DFT results

Calculations on a 4-atom W cluster on hydroxylated monoclinic HfO2(-111), with 2.3 terminal OH and 2.3 bridging OH per nm² (lowest heaped or upright form) with r²SCAN+rVV10 yield a shortest W-W distance in the cluster of 2.29 Å, a shortest distance to a surface O atom of 2.12 Å, a total Bader charge of the cluster of 0.82 e, a Hirshfeld-partitioned net spin moment on the supported cluster of 1.6 μB and an energy to detach the cluster from the support with its shape held frozen (positive if bound) of 6.88 eV.